Computed values

Within r²SCAN+SOC, a neutral Pd-on-Mo antisite in Hf2MoPd (space group Fm-3m) (32-atom cell) is found to have a density of states within about 0.4 eV of the Fermi energy of 0.583 states/eV per atom.
A neutral Nb vacancy (site 2 of 5) in TaNb14Mo (space group P4/mmm) (32-atom cell) was studied in HSE12, where its density of states within about 0.4 eV of the Fermi energy equals 0.952 states/eV per atom.
Within r2SCAN, a neutral V_{W} center in W₂NbTaS₈ (space group P6̄m2, #187) (48-atom supercell) is found to have a density of states within about 0.4 eV of the Fermi energy of 0.474 states/eV per atom.
Within r2SCAN, a W_{V} center in γ-VH₂ (sublattice concentration 1/16) is found to have a density of states within about 0.4 eV of the Fermi energy of 0.501 states/eV per atom.
Within r2SCAN, an In_{Sb} center in Sn₄SbAs₂ (space group I4̄2m, #121) (sublattice concentration 1/5) is found to have a density of states within about 0.4 eV of the Fermi energy of 0.287 states/eV per atom.
Pt₂La₃Ca (space group Pmc2₁, #26) was studied in optB88-vdW, where its density of states within about 0.4 eV of the Fermi energy equals 1.009 states/eV per atom.
Ag5Se (space group P-62m) was studied in PBEsol, where its density of states within about 0.4 eV of the Fermi energy equals 0.196 states/eV per atom.
Within HSE06, a Bi_{Sb} center in Co₃La₃Sb (space group P6₃/m, #176) (sublattice concentration 1/4) (remark: doubtful: the cells may be in different spin or electronic states, so their differences needn't come from the stated change) is found to have a density of states within about 0.4 eV of the Fermi energy of 0.571 states/eV per atom, a spin polarisation near the Fermi level of 8.13 %, a total magnetization of the cell of 17.48 μ_B and a maximum site-projected spin moment of 2.171 μ_B.
Within OFR2, a neutral V_{Ge} center in AgMg₂GeTe₄ (space group I4̄2m, #121) (32-atom supercell) is found to have a density of states within about 0.4 eV of the Fermi energy of 0.170 states/eV per atom.
Ir substituting for W in WP2 (space group C2/m) (1 in 12) was studied in rev-vdW-DF2, where its density of states within about 0.4 eV of the Fermi energy equals 0.304 states/eV per atom.
Nb₆Ta (space group I4/mmm, #139) was studied in PBEsol, where its density of states within about 0.4 eV of the Fermi energy equals 1.404 states/eV per atom.
Within r2SCAN, a neutral V_{W} center in Pt₃W (space group Pmmn, #59) (32-atom supercell) is found to have a density of states within about 0.4 eV of the Fermi energy of 0.630 states/eV per atom.
NiPt₂Co₆ (space group C2/m, #12) was studied in vdW-DF2, where its density of states within about 0.4 eV of the Fermi energy equals 1.218 states/eV per atom, its spin polarisation near the Fermi level equals -45.66 % and its maximum site-projected spin moment equals 1.633 μ_B.
Within HSE06, InAu₂AgSb₂ (space group P4̄m2, #115) is found to have a density of states within about 0.4 eV of the Fermi energy of 0.304 states/eV per atom.
A neutral V_{Sb} center in GaSc₄C₂Sb (space group P6̄m2, #187) (32-atom supercell) was studied in MS1, where its density of states within about 0.4 eV of the Fermi energy equals 0.327 states/eV per atom.
A Bi_{Si} center in hexagonal YSi₂ (sublattice concentration 1/16) was studied in rVV10, where its density of states within about 0.4 eV of the Fermi energy equals 0.504 states/eV per atom.
Within r²SCAN+D3(BJ)-ATM, a neutral Zn_{Al} center (5-fold site) in Al₃Zn₄MgCa₂ (space group P4̄m2, #115) (30-atom supercell) is found to have a density of states within about 0.4 eV of the Fermi energy of 0.417 states/eV per atom.
Within PBEsol, a Ti_{Ir} center in IrGe₄ (space group P3₁21, #152) (sublattice concentration 1/6) is found to have a density of states within about 0.4 eV of the Fermi energy of 0.365 states/eV per atom.
A neutral V_{O} center in LaLuO₂ (space group R3̄m, #166) (28-atom supercell) was studied in LDA, where its density of states within about 0.4 eV of the Fermi energy equals 0.312 states/eV per atom.
Ru₂ZrHfLa₄As₄O₄ (space group I4̄2m, #121) was studied in r2SCAN, where its density of states within about 0.4 eV of the Fermi energy equals 0.263 states/eV per atom and its formation energy referenced to the P4̄m2 phases of La₂ZrRuAs₂O₂ and La₂HfRuAs₂O₂ equals -0.127 meV atom⁻¹.
Within rev-vdW-DF2, a neutral S_{Se} center (site 5 of 5) in W₂Nb₂S₃Se₅ (space group Pm, #6) (24-atom supercell) is found to have a density of states within about 0.4 eV of the Fermi energy of 0.448 states/eV per atom.
A neutral Ge_{Si} center in Ru₂La₂GeSi (space group P4mm, #99) (24-atom supercell) was studied in HSE06, where its density of states within about 0.4 eV of the Fermi energy equals 0.564 states/eV per atom.
A neutral Ge-on-C antisite (next to 4 Ge) in SnGe5C2 (space group P1) (32-atom cell) was studied in HSE06 (remark: doubtful: the average over energy may be far from the value at the Fermi level itself, and can even change the other way), where its density of states within about 0.4 eV of the Fermi energy equals 0.010 states/eV per atom.
A neutral La vacancy (13-fold site) in CaLa2Zn (space group P4mm) (32-atom cell) was studied in HSE06, where its density of states within about 0.4 eV of the Fermi energy equals 0.916 states/eV per atom.
Within PBEsol, GaFe₆Mn (space group P6̄m2, #187) (remark: doubtful) is found to have a density of states within about 0.4 eV of the Fermi energy of 1.022 states/eV per atom, a spin polarisation near the Fermi level of 2.04 %, a G_VRH of 107.2 GPa, an E_Hill of 269.4 GPa, an elastic stiffness constant C11 of 319.7 GPa and an elastic stiffness constant C12 of 117.5 GPa.
A Ni_{Fe} center in FeMnCr₆ (space group P4/mmm, #123) (sublattice concentration 1/4) was studied in PBEsol (remark: doubtful), where its density of states within about 0.4 eV of the Fermi energy equals 1.175 states/eV per atom, its spin polarisation near the Fermi level equals 21.24 %, its total magnetization of the cell equals 8.558 μ_B and its maximum site-projected spin moment equals 1.260 μ_B.
Ag8PdZnAl2 (space group I4mm) (far pair) was studied in r2SCAN, where its density of states within about 0.4 eV of the Fermi energy equals 0.294 states/eV per atom.
Within r2SCAN, NiLaSrO₄ (space group I4mm, #107) is found to have a density of states within about 0.4 eV of the Fermi energy of 0.119 states/eV per atom, a spin polarisation near the Fermi level of 93.01 % and a maximum site-projected spin moment of 1.012 μ_B.
Within HSE06, Ni₇SiAl₈ (space group Fd3̄m, #227) (large pair separation) is found to have a density of states within about 0.4 eV of the Fermi energy of 0.236 states/eV per atom.
A Sb_{Ge} center (site 4 of 7) in SnGe₅ (space group Pmm2, #25) (sublattice concentration 1/20) was studied in PBEsol, where its density of states within about 0.4 eV of the Fermi energy equals 0.199 states/eV per atom.
Within HSE06, Zn₁₁Ca₃ (space group Immm, #71) is found to have a density of states within about 0.4 eV of the Fermi energy of 0.322 states/eV per atom.
Within PBEsol, a neutral Pd-on-Fe antisite in a sheet of FePd2O6 (36-atom cell) is found to have a density of states within about 0.4 eV of the Fermi energy of 0.292 states/eV per atom, a spin polarisation near the Fermi level of -98.23 %, a total magnetization of the cell of 6 μ_B and a maximum site-projected spin moment of 1.655 μ_B.